When Cu$_2$NiY (space group Cmcm) is calculated with r2SCAN, the bandwidth of hyperbolic dispersion is 0.00 eV and the avg. Im ε$_{inter}$ for λ from 800 to 2500 nm is 42.